First-principles data

Tl$_4$SiS$_4$ (Cc), Hg$_{\mathrm{Tl}}$ (site 1 of 4), 1 in every 16 substituted
functional: DFT-r2SCAN
total spin magnetic moment of the cell: 1 μB
maximum site-projected spin moment: 0.207 μB

Ta3Ge2 (P4/mbm), (100) surface, 13.6 Å film
functional: DFT-PBEsol
vacuum work function: 4.45 eV